DFT results

r2SCAN predicts that near-interface V_O, monoclinic HfO2(001) on amorphous SiO2 (interface 2, depth 1.9 Å into a-SiO2, 2 silicon neighbors) (remark: one site in one model; a metastable level in HSE06; a nearby site is lower; a lower state of another sort isn't counted; the same calculation in HSE06 missed its lab check) has a transition level above valence band of monoclinic HfO2 (+2/+1) of 3.00 eV.